Computed values

With r²SCAN, we obtain for A-Nd2O3 (spin-restricted) a formation energy of -3.61 eV/atom. In experiments on Nd2O3 (A-type hexagonal, P-3m1), the formation enthalpy is -1810 kJ/mol (298 K).

With r²SCAN, we obtain for Sc6Pd16Ge7 (Fm-3m, #225) a formation energy of -0.78 eV/atom.

Calculations on Sc7Zr11HgB34Bi (P3m1, #156) with r²SCAN yield a formation energy of -0.96 eV/atom.

Calculations on Ti21Mo7N30 (P-31m) with r²SCAN yield a formation energy of -1.51 eV/atom.

Calculations on Cs2InGaF6 (R-3m, #166) with r²SCAN yield a formation energy of -2.76 eV/atom.

With r²SCAN, we obtain for OsPt3Si2 (P-4m2) a formation energy of -0.59 eV/atom.

With HSE, we obtain for Ca8Gd15AuO32 (C2/m) a formation energy of -3.16 eV/atom.

Calculations on BaGa4O7 (P-31c, #163) with r²SCAN yield a formation energy of -2.32 eV/atom.

With r²SCAN, we obtain for LaCoSi2 (Cmcm, #63) a formation energy of -0.68 eV/atom.

With r²SCAN, we obtain for Ni2Ir3Zn3 (P4/mmm, #123) a formation energy of -0.17 eV/atom.

With r²SCAN, we obtain for Ca3SbBO3 (P6_3/mmc, #194) a formation energy of -2.60 eV/atom.

With r²SCAN, we obtain for GaNbO2 (P-6m2, #187) a formation energy of -2.02 eV/atom.

Calculations on CuHgSi3P5 (C2, #5) with HSE yield a formation energy of -0.20 eV/atom.

Calculations on CaGaAlSi (P-3m1, #164) with r²SCAN yield a formation energy of -0.43 eV/atom.

With HSE, we obtain for Na4Cu6Cd2As4S13 (I-42m, #121) a formation energy of -0.55 eV/atom.

Calculations on In14N9 (I-4m2, #119) with r2SCAN+rVV10 yield a formation energy of -0.08 eV/atom.

Calculations on SrPtSi4O10 (P4/ncc) with HSE yield a formation energy of -2.67 eV/atom.

With r²SCAN, we obtain for Zr3In2N2 (R-3m, #166) a formation energy of -1.18 eV/atom.

With PBE0, we obtain for Sr23HgZr4O32 (Cmmm, #65) (spin-restricted) a formation energy of -2.91 eV/atom.

Calculations on CuAlCr4Te8 (F-43m, #216) with r²SCAN yield a formation energy of -0.45 eV/atom.

With r2SCAN+rVV10, we obtain for CaTi3Sb4 (Fmmm) a formation energy of -0.74 eV/atom.

Calculations on BaSc2O4 (C2/c) with r²SCAN yield a formation energy of -3.60 eV/atom.

With r²SCAN, we obtain for NaUVO6 (P2_1/c, #14) a formation energy of -2.85 eV/atom.

Calculations on B15PN16 (P-3m1, #164) with HSE06+D3 yield a formation energy of -1.24 eV/atom.

With r²SCAN, we obtain for Ca(BF4)2 (Pnma, #62) a formation energy of -3.45 eV/atom.

Calculations on Cs2As6Te (P1, #1) with r2SCAN+rVV10 yield a formation energy of -0.35 eV/atom.

With r2SCAN+U+rVV10, we obtain for CsCu5O3 (P-3m1, #164) a formation energy of -0.73 eV/atom.

Calculations on Na2AgZn2TaO6 (C2/m, #12) with r²SCAN yield a formation energy of -1.90 eV/atom.

With r²SCAN, we obtain for LiHg2AlO4 (Pc, #7) a formation energy of -1.60 eV/atom.

With optB86b-vdW, we obtain for CuAu7(SeO3)8 (P-1, #2) a formation energy of -0.52 eV/atom.

With r²SCAN, we obtain for ScHf2ZrN5 (Cmcm, #63) a formation energy of -1.92 eV/atom.

With HSE, we obtain for LiCu2TaO4 (C2/c, #15) a formation energy of -1.91 eV/atom.